First-principles data

(2,4-dimethylpentadienyl)(ethylcyclopentadienyl)ruthenium adsorbed on Si0.5Ge0.5(100)-(2×1), with one H on each dimer atom (coverage 0.82 × 10¹⁴ cm⁻², molecular state) was studied in r2SCAN+rVV10 (remark: one random arrangement of the alloy), where its total Bader charge summed over the adsorbate atoms, net of nuclear charge equals 0.00 e and its vacuum level shift upon adsorption equals -0.49 eV.
Si(nPr)Cl3 adsorbed on amorphous SiO2 with 4.1 OH per nm² (coverage 0.69 × 10¹⁴ cm⁻², molecular state) was studied in r2SCAN+rVV10 (remark: one small patch, and a learned potential made the glass; the surface is metastable, as it has a lower form), where its total Bader charge summed over the adsorbate atoms, net of nuclear charge equals 0.04 e and its vacuum level shift upon adsorption equals 0.29 eV.